Simulation summary

The neutral vanadium self-interstitial in VAl2Cl8 (C2/c, monoclinic) (44-atom cell) was studied in r2SCAN+D3(BJ), where its net spin magnetisation per cell equals 11 μ_B and its largest local spin magnetic moment μ_spin equals 2.607 μ_B.
A zinc substitutional on lithium in LiSr2SiO4F (P21/m, monoclinic) (1 in 4) was studied in r2SCAN+D3(BJ), where its net spin magnetisation per cell equals 1 μ_B and its largest local spin magnetic moment μ_spin equals 0.147 μ_B.